Fr2K2Br3Cl (Pm, No. 6) by HSE06 → enthalpy of mixing ΔH_mix from the R-3m end members FrKCl2 and FrKBr2 3.139 meV per atom